Compound & Space group & Theory & Remark & Calculated bandgap [eV] \\
\hline
hexagonal WAl5 & P6322, hexagonal & DFT (PBEsol) & - & 0.00 \\
CaCo2GeP & I4mm & r2SCAN+rVV10 & - & 0.00 \\
Cs2CuInCl6 & Fm-3m & r2SCAN meta-GGA & doubtful: the gap is so narrow that the bands may be crossed or inverted & 0.09 \\
monoclinic SrGeTa2O8 & C2/m, monoclinic & DSH & - & 7.70 \\